Computed values

According to rev-vdW-DF2, MoSeTe [P-6m2] (-3% biaxial (0001) strain at constant perpendicular cell length) has a mean distance to the nearest neighbour of 2.619 Å, a shortest distance from Mo to its first shell of neighbours of 2.541 Å and a longest distance from Mo to its first shell of neighbours of 2.697 Å.
According to PBEsol, Ni6CoMn [P4/mmm] (+2% [001] uniaxial strain, lateral dimensions fixed) has a mean distance to the nearest neighbour of 2.465 Å, a shortest distance from Co to its first shell of neighbours of 2.465 Å and a longest distance from Co to its first shell of neighbours of 2.465 Å.
At the PBEsol level, Ni3MnF8 [P2/m] (-2.4% biaxial (001) strain at constant perpendicular cell length) shows a mean distance to the nearest neighbour of 1.969 Å, a shortest distance from F to its first shell of neighbours of 1.954 Å and a longest distance from F to its first shell of neighbours of 2.046 Å.
According to r²SCAN, a sheet of ReMo2S3Se3 (-1.5% in-plane biaxial strain) has a mean distance to the nearest neighbour of 2.421 Å, a height between the outermost atoms of 3.381 Å, a shortest distance from Se to its first shell of neighbours of 2.513 Å and a longest distance from Se to its first shell of neighbours of 2.539 Å.
At the PBE level, Si2CN4 [Aea2] (+2% biaxial strain in the (001) plane, other dimensions held) shows a mean distance to the nearest neighbour of 1.517 Å, a shortest distance from Si to its first shell of neighbours of 1.727 Å and a longest distance from Si to its first shell of neighbours of 1.769 Å.
According to PBEsol, tin diselenide [Fd-3m] (fixed SnS2 cell) has a mean distance to the nearest neighbour of 2.670 Å and a mean distance from the Se site to its 3 nearest neighbours of 2.670 Å.
At the PBE level, GeSSe [Cc] (-3% uniaxial strain along [001], other dimensions held) shows a mean distance to the nearest neighbour of 2.297 Å, a shortest distance from Se to its first shell of neighbours of 2.389 Å and a longest distance from Se to its first shell of neighbours of 2.396 Å.
According to PBE, Nb2Ti2HfN5 [R3m] (+2% [0001] uniaxial strain, lateral dimensions fixed) has a mean distance to the nearest neighbour of 2.196 Å, a shortest distance from Nb to its first shell of neighbours of 2.220 Å and a longest distance from Nb to its first shell of neighbours of 2.243 Å.
At the PBEsol level, a sheet of antimony trichloride shows a mean distance to the nearest neighbour of 2.659 Å, a height between the outermost atoms of 3.058 Å, a lattice constant a of 6.765 Å and a mean distance from the Sb site to its 6 nearest neighbours of 2.659 Å.
At the PBE level, Ti2HfSn3O9 [P4mm] (fixed Pb3HfTi2O9 cell) shows a mean distance to the nearest neighbour of 2.009 Å and a mean distance from the Sn site to its 4 nearest neighbours of 2.401 Å.
According to rev-vdW-DF2, Cd2Sn2SeTe3 [Pm] (fixed Sn2Ge2SeTe3 cell) has a mean distance to the nearest neighbour of 2.938 Å and a mean distance from the Cd site to its 3 nearest neighbours of 3.010 Å.
According to rev-vdW-DF2, a sheet of SnGeTe2 has a mean distance to the nearest neighbour of 2.831 Å, a height between the outermost atoms of 9.048 Å, a lattice constant a of 4.364 Å, a lattice constant b of 4.601 Å and a mean distance from the Te site to its 3 nearest neighbours of 2.913 Å.
At the r²SCAN+D3(BJ) level, Ga3InSe4 [Cm] (+1.6% biaxial (100) strain at constant perpendicular cell length) shows a mean distance to the nearest neighbour of 2.489 Å, a shortest distance from Ga to its first shell of neighbours of 2.455 Å and a longest distance from Ga to its first shell of neighbours of 2.586 Å.
At the PBE level, Au2GaAl3 [Pmmm] (on the lattice of Cu2GaAl3) shows a mean distance to the nearest neighbour of 2.523 Å and a mean distance from the Au site to its 8 nearest neighbours of 2.524 Å.
According to PBEsol, BiAgKCsBr6 [F-43m] (+2.25% biaxial (110) strain at constant perpendicular cell length) has a mean distance to the nearest neighbour of 3.031 Å, a shortest distance from K to its first shell of neighbours of 3.944 Å and a longest distance from K to its first shell of neighbours of 4.032 Å.
At the PBEsol level, CoRu [P3m1] (+2% biaxial (0001) strain at constant perpendicular cell length) shows a mean distance to the nearest neighbour of 2.517 Å, a shortest distance from Co to its first shell of neighbours of 2.447 Å and a longest distance from Co to its first shell of neighbours of 2.667 Å.
According to PBEsol, Ti3Zr2N5 [R-3m] (+3% biaxial (0001) strain at constant perpendicular cell length) has a mean distance to the nearest neighbour of 2.203 Å, a shortest distance from N to its first shell of neighbours of 2.173 Å and a longest distance from N to its first shell of neighbours of 2.274 Å.
At the PBEsol level, SrPbTi2O6 [Pmm2] (on the lattice of BaPbTi2O6) shows a mean distance to the nearest neighbour of 2.023 Å and a mean distance from the Sr site to its 12 nearest neighbours of 2.799 Å.
According to PBEsol, AlTaHfC [P-3m1] (fixed TiTaAlC cell) has a mean distance to the nearest neighbour of 2.313 Å and a mean distance from the Hf site to its 3 nearest neighbours of 2.175 Å.
At the PBE level, Sn3Zn2HgP6 [P-4m2] (+2% biaxial (110) strain at constant perpendicular cell length) shows a mean distance to the nearest neighbour of 2.514 Å, a shortest distance from Zn to its first shell of neighbours of 2.441 Å and a longest distance from Zn to its first shell of neighbours of 2.442 Å.
At the LDA level, a sheet of nickel phosphorus trisulfide (+4.5% in-plane biaxial strain) (remark: doubtful) shows a mean distance to the nearest neighbour of 2.136 Å, a height between the outermost atoms of 2.754 Å, a shortest distance from Ni to its first shell of neighbours of 2.374 Å and a longest distance from Ni to its first shell of neighbours of 2.374 Å.
According to r²SCAN, A15 Ti3Ir [Pm-3n] (-3% biaxial strain in the (111) plane, other dimensions held) has a mean distance to the nearest neighbour of 2.511 Å, a shortest distance from Ti to its first shell of neighbours of 2.452 Å and a longest distance from Ti to its first shell of neighbours of 3.043 Å.
At the PBEsol level, zirconium disulfide [P21/c] (+1.5% [001] uniaxial strain, lateral dimensions fixed) shows a mean distance to the nearest neighbour of 2.524 Å, a shortest distance from Zr to its first shell of neighbours of 2.475 Å and a longest distance from Zr to its first shell of neighbours of 2.676 Å.
According to PBE, a sheet of ReWTe4 has a mean distance to the nearest neighbour of 2.711 Å, a height between the outermost atoms of 4.056 Å, a lattice constant a of 3.412 Å, a lattice constant b of 6.300 Å and a mean distance from the Re site to its 6 nearest neighbours of 2.729 Å.